Simulation summary

r2SCAN+rVV10 predicts that the reaction Ca-O + NH3 → Ca-NH2 + H-O of one molecule with one Ca-O bond in CaMgSi2O6 in the amorphous state (at one 2.31 Å bond picked for a low transition state and for a low product, with the attacked Ca bonded to 6 O, and the leaving O to 1 Si and 2 Ca at angles of 108° and 132° to the bond, at the transition state) (remark: a learned potential made the glass; other bonds change too; the attacked bond doesn't fully break) has a partial charge of the attacked calcium from Bader analysis of 1.64 e, a partial charge (Bader) on the leaving O of -1.53 e, a Bader effective charge of the N atom originating from the molecule of -1.48 e and a net Bader charge on the transferring H of 0.69 e.